Formula  Space group  Method  Absorption of a small sphere in water (400 to 700 nm) [μm²/μm³]  Absorption of a small sphere in water (700 to 1350 nm) [μm²/μm³]
Ruddlesden-Popper Fe₃Sr₄O₁₀  -  r2SCAN+U  14  15
MoTa₆  I4/mmm, tetragonal  r2SCAN meta-GGA  15  5.5